Calculations on MeNH2 adsorbed on bare TiN(100) (coverage 0.86 per nm², intact) with RPBE (remark: the program warned about an electronic state) yield a closest bonding distance of adsorbate N to surface Ti of 2.40 Å.